formula  method  remark  Pd_Au–V_Au pair migration barrier along [001] [eV]  Pd_Au–V_Au pair migration barrier along [1-30] [eV]
intergranular diffusion of Pd along the Σ5 (310)[001] symmetrical tilt boundary in fcc Au  DFT-PBEsol  the same calculation in r2SCAN missed its lab check  0.98  1.09